First-principles data

| formula | case | functional | P–O bond length at the defect [angstrom] |
|---|---|---|---|
| β-Ga$_{2}$O$_{3}$ | substitutional phosphorus impurity at the oxygen site, charge +1, at a 3-fold site of O, Cs symmetry | HSE06 at r²SCAN's lattice | 1.721 |